transition state for N diffusion into Ir(111), 1.7 N atoms/nm², between its most stable site up to 2.15 Å deep and that 2.15 to 4.3 Å deep
functional: rev-vdW-DF2
maximum host-atom displacement Δr_max: 0.37 angstrom
elastic strain energy stored in the host lattice: 2.42 eV

MgO (Fm-3m), Be on Mg's site, neutral, Be relaxed off the site, 1e20 defects/cm³
functional: r2SCAN + T-matrix and Boltzmann transport
remark: this method missed its lab check
average inverse relaxation time for phonon-defect scattering at 2 THz (mass term only): 0.034 ns⁻¹
average inverse relaxation time for phonon-defect scattering at 3 THz (mass term only): 0.17 ns⁻¹
average inverse relaxation time for phonon-defect scattering at 4 THz (mass term only): 0.53 ns⁻¹
average inverse relaxation time for phonon-defect scattering at 6 THz (mass term only): 2.6 ns⁻¹
average inverse relaxation time for phonon-defect scattering at 8 THz (mass term only): 9.8 ns⁻¹
average inverse relaxation time for phonon-defect scattering at 12 THz (mass term only): 17 ns⁻¹